Computed values

crystal; symmetry; functional; result; measured
monoclinic AgAuTe; C2/m; r²SCAN+rVV10; "mean Bader basin volume (Ag) 19.0 Å³; mean Bader basin volume (Au) 23.7 Å³; mean Bader basin volume (Te) 29.8 Å³"; -
monoclinic Li5SnAs3; C2/c; DFT (r2SCAN); "nearest neighbours (Sn–As) 2.57 Å; nearest neighbours (Li–As) 2.61 Å"; -
tetragonal Cs2TcBr5Cl; I4mm; hybrid DFT (HSE06); theoretical least direct gap 2.78 eV; -
hexagonal zirconium disilicide; P6222; DFT (r2SCAN); formation energy -0.49 eV/atom; ZrSi2 (Cmcm): formation enthalpy = -159 kJ/mol (298 K)
monoclinic RbCeP2S6; P21/c; r²SCAN+rVV10; site moments (Ce) 0.99 μB; -
monoclinic KMn5Cl12; P21/m; r²SCAN+U+rVV10; formation energy -1.59 eV/atom; -
Ba2Pd3Ga4Ge; P-4m2; DFT (r2SCAN); "plasma frequency 3.81 eV; rms Fermi velocity 4.71 ×10⁵ m/s; resistivity times mean free path 17.3 ×10⁻¹⁶ Ω m²; lowest plasma frequency 1.88 eV; highest plasma frequency 4.47 eV; resistivity times mean free path along best axis 12.7 ×10⁻¹⁶ Ω m²"; -
tetragonal ScNi9Ge2; P4/mmm; DFT (r2SCAN); "electrons per atom (filled shells, Sc 3d) 2.1; band centre from the Fermi level (filled shells, Sc 3d) -2.58 eV; electrons per atom (filled shells, Ni 3d) 8.9; band centre from the Fermi level (filled shells, Ni 3d) -1.95 eV; electrons per atom (filled shells, Ge 4s) 1.5; band centre from the Fermi level (filled shells, Ge 4s) -9.84 eV"; -